When a vanadium dopant on an aluminum site (11-fold site) in Al3Cu2 (space group P-3m1) (on 1 of 18 sublattice sites) is calculated with optB86b-vdW, the average DOS within approximately ±0.4 eV of the Fermi level is 0.329 states/eV per atom, the near-EF spin polarization is 3.60 %, the net spin magnetisation per cell is 2.217 μ_B and the maximum local spin moment is 1.863 μ_B.

When the neutral arsenic self-interstitial (As_i) in InIr4La2As3 (space group P-4m2) (supercell size: 30 atoms) is calculated with PBEsol, the average DOS within approximately ±0.4 eV of the Fermi level is 0.531 states/eV per atom.